LAK gives ilmenite BiNaO3 (remark: doubtful: it includes the strain energy of another functional's geometry) a total energy with respect to the R-3c structure of -46.40 meV/atom.
DFT-r2SCAN gives rhombohedral LaGaO3 (space group R-3c) (started as R3c) (remark: doubtful: it includes the strain energy of another functional's geometry) a total energy with respect to the R-3c structure of -0.01 meV/atom.
DFT-PBEsol gives Sc2O3 (space group P-3m1) a total energy with respect to the R-3c structure of 74.45 meV/atom.
WC predicts that O3ScY (space group Imma, #74) (remark: doubtful: it includes the strain energy of another functional's geometry) has a total energy with respect to the R-3c structure of -29.04 meV/atom.
PW91 predicts that YAlO3 (space group I4/mcm) (remark: doubtful: it includes the strain energy of another functional's geometry) has a total energy with respect to the R-3c structure of 20.94 meV/atom.
LAK predicts that In2O3 (space group R-3, #148) (remark: doubtful: it includes the strain energy of another functional's geometry) has a total energy with respect to the R-3c structure of 78.81 meV/atom.
PBE+D3 predicts that monoclinic Ga2O3 (remark: doubtful: it includes the strain energy of another functional's geometry) has a total energy with respect to the R-3c structure of 55.67 meV/atom.
DFT-PBEsol predicts that F3In (space group P321, #150) has a total energy with respect to the R-3c structure of 14.63 meV/atom.
WC gives ferroelectric LiNbO3 (space group R3c) (remark: doubtful: it includes the strain energy of another functional's geometry) a total energy with respect to the R-3c structure of -32.34 meV/atom.
DFT-PBE gives NaMoO3 (space group R-3c) (started as R3c) (remark: doubtful: it includes the strain energy of another functional's geometry) a total energy with respect to the R-3c structure of 0.08 meV/atom.
SevenNet-0 (machine-learned potential) gives OZr3 (space group R32, #155) a total energy with respect to the R-3c structure of -4.75 meV/atom.
revPBE predicts that AgLaO3 (space group R-3c, #167) (starting from the R3c structure) has a total energy with respect to the R-3c structure of 0.00 meV/atom.
PBE+U predicts that CuNbO3 (space group Cc) (remark: doubtful: it includes the strain energy of another functional's geometry) has a total energy with respect to the R-3c structure of -3.14 meV/atom.
DFT (LDA) predicts that BBe2F2KO3 (space group R32, #155) (initialized in the C2 phase) (remark: doubtful: it includes the strain energy of another functional's geometry) has a total energy with respect to the R-3c structure of 0.03 meV/atom.
PET-OMAD-S (machine-learned potential) predicts that GaLaSe3 (space group R3c, #161) (remark: doubtful: it relaxed to a cell whose proportions differ from the given one's by over 8%) has a total energy with respect to the R-3c structure of -32.63 meV/atom.
SevenNet-0+D3(BJ) (machine-learned potential) predicts that LaInO3 (space group Imma) has a total energy with respect to the R-3c structure of -10.65 meV/atom.